Calculated properties

formula & system & method & remark & result \\
\hline
monolayer SnTe (SnS type) & ε$_{xx}$ = ε$_{yy}$ = +1%, geometry optimized from a polar structure & DFT (PBEsol) & not checked against measurements; it has no polar well & length of the armchair lattice vector 4.518 Å; lattice parameter (zigzag) 4.518 Å; thickness t between the top and bottom planes of atoms 3.12 Å; metal off-centring along the armchair axis 0.060 Å; normal component of the 2D stress tensor along armchair (tension-positive convention) 0.67 N/m; zigzag-direction 2D stress (positive in tension) 0.70 N/m \\
an SnS-type monolayer of SnSe & at -2% strain along the armchair axis with the other axis held, relaxed from a polar start & r2SCAN+rVV10 & not checked against measurements & length of the armchair lattice vector 4.392 Å; lattice parameter (zigzag) 4.176 Å; thickness t between the top and bottom planes of atoms 2.94 Å; metal off-centring along the armchair axis 0.305 Å; in-plane dipole moment per unit area (2D polarization) 271 pC/m; effective charge from the dipole moment per metal atom divided by its polar displacement 5.1 e \\
single-layer SnS sheet with the SnS-type lattice & after relaxation of an initially polar structure & r2SCAN meta-GGA & not checked against measurements & length of the armchair lattice vector 4.485 Å; lattice parameter (zigzag) 3.946 Å; thickness t between the top and bottom planes of atoms 2.94 Å; metal off-centring along the armchair axis 0.511 Å; in-plane dipole moment per unit area (2D polarization) 385 pC/m; effective charge from the dipole moment per metal atom divided by its polar displacement 4.2 e \\